Calculated properties

[RPBE + dilute-defect thermodynamics] OsAl (No. 221), Os excess of 0.2 at.% (remark: the same calculation in r2SCAN missed its lab check on diffusion in compounds; a lower path may exist; uses lower magnetic states in which it wasn't relaxed): effective activation energy at 300 °C of diffusion by the Os antisite-vacancy pair, formation plus migration = 3.50 eV, effective activation energy at 300 °C of diffusion by the divacancy, formation plus migration = 5.49 eV, effective activation energy at 300 °C of diffusion by the Al interstitial, formation plus migration = 6.33 eV